1. Sr5MgSe4S2 in C2/m: PBEsol (remark: doubtful: the cell and its end members may not have kept one structure) energy of mixing from Sr5MgS6 and Sr5MgSe6 in the C2/m structure 7.146 meV/atom